the aqueous conversion of [Fe(H3SiO4)(OH)(H2O)4] (octahedral, quintet, ligand bound by 1 O, protonated at O ×3) to [Fe(H3SiO4)(OH)(H2O)2] (tetrahedral, quintet, ligand bound by 1 O, protonated at O ×3) (balanced by liquid water; ligand, in any protonation state: silicate) was studied in r2SCAN-D4/SMD//B3LYP-D4 with no outer waters (remark: not checked against measurements), where its standard Gibbs energy change (ΔG°, 25 °C) equals -4.0 kJ mol⁻¹.